First-principles data

| crystal | space group | case | functional | result |
|---|---|---|---|---|
| LaYTa₂O₈ | C2 | neutral oxygen vacancy (site 4 of 4), 24-atom supercell | HSE06@PBE | theoretical widest gap in the density of states around EF 3.611 eV; theoretical ε(lowest unoccupied) − ε(highest occupied) 2.158 eV |
| Cd₃HgTe₄(010) surface | Cm | slab thickness = 9.2 Å | GGA-PBEsol | average nearest-neighbour interatomic distance 2.768 angstrom; separation of the film's two opposite outermost atomic planes 7.345 angstrom; minimum interatomic distance 2.749 angstrom |